First-principles data

crystal	system	method	remark	result
amorphous In-Zn oxide (In:Zn = 1:2)	In atom (bonded to 5 O and 1 H; to 5 O without the defect; 2.20 Å from the defect) at interstitial H (charge -1; as H on metal; nearest metals Zn at 1.5 Å, In at 2.2 Å, Zn at 2.5 Å, In at 2.6 Å and Zn at 2.8 Å)	r2SCAN	such values missed their lab check, which had only other elements; a learned potential made the glass; usually not the lowest form at this charge; includes a lasting rearrangement of the glass	nuclear quadrupole interaction constant C_Q(¹¹⁵In) 139 MHz; EFG tensor asymmetry 0.59
aqueous [Rh(OH)3(H2O)3]	octahedral, singlet	ωB97M-V/SMD//B3LYP-D4 with no outer waters	-	IAO charge on Rh 1.33 e; mean IAO partial charge on the OH ligands -0.59 e; mean IAO charge of the aqua ligands 0.15 e; intrinsic atomic orbital (IAO) charge of the most positive hydrogen 0.436 e